Bi1 Sb3 Te6 (space group Cm), neutral antisite Bi on the Sb sublattice (BiSb) (site 2 of 3), 30-atom cell, from the pure elements / PBE+D3(BJ) / E_form: -0.21 eV
C2 Ge3 Si4 Sn1 (space group Cm), (010) slab, 3.6 Å film / DFT-PBEsol / surface formation energy: 0.93 J/m²
Si2 Ti1 V1 (space group Pmmm), substitutional W impurity at the vanadium site (W_V), 12.5% W / DFT (LDA) / N(E) within ~0.4 eV of EF: 0.667 states/eV per atom
Ge1 Si1 (space group P63/mmc), (0001) slab, 6.4 Å film, hydrogen-capped / HSE06@PBE / IP: 5.11 eV
ThSiO4 (thorium silicate), (110)-oriented film, about 13 Å thick / hybrid DFT (HSE06) / IP: 8.14 eV
Co2HfSi2 (space group I4/mmm), (100) surface, 9.3 Å film / DFT (r2SCAN) / WF: 4.64 eV
VF3 (space group R-3c) / DFT-PBEsol (remark: doubtful) / N(E) within ~0.4 eV of EF: 0.653 states/eV per atom / spin polarization near the Fermi level: 100 %
Nb1 S2 Se2 W1 (space group Pm) / DFT (LDA) / N(E) within ~0.4 eV of EF: 0.482 states/eV per atom